Q: What does PBEsol give for the (10-11) surface of GeSb2Te4 (R-3m) (3.8 Å film)?
A: The density of states within about 0.2 eV of the Fermi level is 0.509 states/eV per atom.

Q: What does PBE give for Ta2NbC3(001) (Immm) (14.2 Å thick film)?
A: The density of states within about 0.2 eV of the Fermi level is 0.420 states/eV per atom.

Task: estimate the optB88-vdW result for the (001) surface of LaSbTe (P4/nmm) (9.4 Å film) (remark: doubtful).
Answer: density of states within about 0.2 eV of the Fermi level 0.153 states/eV per atom

Task: estimate the rSCAN result for an ultrathin sheet of zirconium ditelluride (P-3m1) (layer count 1).
Answer: density of states within about 0.2 eV of the Fermi level 0.294 states/eV per atom

Task: estimate the PBEsol result for RhIrO4 (Cmmm).
Answer: density of states within about 0.2 eV of the Fermi level 0.513 states/eV per atom, shear modulus (Hill average) 102.4 GPa and Young's modulus (Hill average) 273.9 GPa

Q: What does LDA give for TiTaRu2(110) (P4/mmm) (8.8 Å thick film)?
A: The density of states within about 0.2 eV of the Fermi level is 0.730 states/eV per atom.

Task: estimate the rev-vdW-DF2 result for yttrium phosphide(001) (Fm-3m) (14.0 Å thick film).
Answer: density of states within about 0.2 eV of the Fermi level 0.093 states/eV per atom

Task: estimate the r2SCAN result for a (001)-cut slab of tellurium (≈10-Å-thick layer) (remark: doubtful).
Answer: density of states within about 0.2 eV of the Fermi level 0.590 states/eV per atom